Simulation summary

| formula | space group | case | functional | remark | result |
|---|---|---|---|---|---|
| Ba4SeS2Te | Pmmm, #47 | - | BEEF-vdW | - | calculated minimum vertical band gap 2.041 eV |
| La2MnO4 | I4/mmm, #139 | - | HSE12 | doubtful: the run may have ended in a false, metastable or unconverged electronic or spin state | calculated Eg 2.94 eV |
| LaSeO3F | P-1, #2 | - | r2SCAN | - | hole eff. mass (directional harmonic avg.) 2.217 m₀ |
| Pb3SiGe4 | R3m, #160 | - | vdW-DF-cx | - | calculated Eg 0.00 eV |
| wolframite-type GaNbO4 | - | - | ωB97X | - | calculated Eg 9.80 eV |
| ZrTe2S6 | C2/m, #12 | - | r²SCAN+D3(BJ) | without LO-TO splitting | highest optical phonon frequency at Γ 314 cm⁻¹ |
| Cs2CdZrO4 | I-4, #82 | - | DD-r²SCANH | - | calculated minimum vertical band gap 6.159 eV |
| VW3 | I4/mmm, #139 | - | HSE06 | - | N(E) within ~0.4 eV of EF 0.346 states/eV per atom |
| CaAu2Ag2 | I4/mmm, #139 | - | WC | - | calculated Eg 0.00 eV |
| Cs2HgGeCl6 | Fm-3m, #225 | - | vdW-DF3-opt2 | - | wavenumber of the lowest-lying optical phonon at the Brillouin zone centre (negative if imaginary) 29.65 cm⁻¹ |
| γ-GaSe | R3m, #160 | +2% strain applied along the [1-100] axis | SevenNet-l3i5+D3(BJ) (machine-learned potential) | - | strain-induced change in total energy 2.035 meV per atom; uniaxial stress (+ tensile, − compressive) 1.327 GPa |
| Zr3S2Se2Te2 | C2/m | - | PET-OMat-S (machine-learned potential) | doubtful: it includes the strain energy of another functional's geometry | E_f -1.26 eV per atom |
| CaIn2TiO6 | R3 | at 3 GPa | r2SCAN | - | calculated Eg 3.47 eV |
| AgIn2NiBiSb | C2, #5 | at 4 GPa | GAM | - | N(E) within ~0.2 eV of EF 0.484 states/eV per atom |
| Mg2HgCd2S5 | I-4m2, #119 | at 1.5 GPa | HSEsol | - | calculated minimum vertical band gap 2.075 eV |
| Y2RhNi | P4/mmm | - | HSE06 | - | calculated Eg 0.00 eV |
| Sn2PbSi | I-42d | +2% uniaxial strain along [110], other dimensions held | HSE06 | - | calculated Eg 0.00 eV |
| SrZrN2 | R-3m | - | MS2 | - | average volume per atom 14.5 A^3/atom |
| zinc-blende AlP | F-43m, #216 | under biaxial strain of -0.5% in the (110) plane | GFN1-xTB (tight binding) | - | average volume per atom 21.4 A^3/atom |
| WMoPt2 | I4/mmm, #139 | in the unit cell of WMoRh2 | r2SCAN | - | mean distance to the closest neighbouring atom 2.732 angstrom; ⟨d⟩ from the Pt site to its 12 NNs 2.741 angstrom |
| Li2CrInO4 | C2/m, #12 | - | PBEsol | - | average volume per atom 9.8 A^3/atom |
| bct Si | I4/mmm | +0.75% uniaxial strain along [001] | spline MEAM (force field) | - | strain-induced change in total energy 0.587 meV per atom; uniaxial stress (+ tensile, − compressive) 1.190 GPa |
| BaCuSn3 | I4mm, #107 | under biaxial strain of -0.5% in the (100) plane | BEEF-vdW | - | calculated Eg 0.00 eV |
| Ga4PAs3 | Pmm2, #25 | - | PBEsol | without LO-TO splitting | highest optical phonon frequency at Γ 349 cm⁻¹ |
| Cs4Cu4Te3Se | Cm, #8 | -4.5% strain along the [100] axis, no transverse cell relaxation | GW (G₀W₀@PBEsol) | - | calculated minimum vertical band gap 2.387 eV |
| TaVMoS6 | P3m1, #156 | - | r²SCAN+D3(BJ) | doubtful | wavenumber of the lowest-lying optical phonon at the Brillouin zone centre (negative if imaginary) 23.23 cm⁻¹ |
| BiGaO2S | P4mm, #99 | - | LDA | - | electron effective mass 0.29 m₀ |
| TaWSe3Te | P3m1, #156 | +4.5% shear, axes [0001] and [1-100] | rVV10 | - | wavenumber of the lowest-lying optical phonon at the Brillouin zone centre (negative if imaginary) 14.47 cm⁻¹ |
| PdAuAgIn2 | P3m1, #156 | - | HISS | - | calculated Eg 0.00 eV |
| CaGeO3 | Cmcm, #63 | - | r²SCAN+SOC | - | calculated Eg 3.46 eV |
| GdNbO4 | I4_1/amd, #141 | - | PBE0 | - | net magnetization 1.17 μB per atom |
| HfPt5Al4 | P4/mmm, #123 | - | r2SCAN | - | mass density 13.87 g cm⁻³; mean distance to the closest neighbouring atom 2.656 angstrom; lattice parameter a 3.135 angstrom; c-axis length 15.37 angstrom; average distance from the Pt site to the atoms in its nearest-neighbour shell 2.833 angstrom |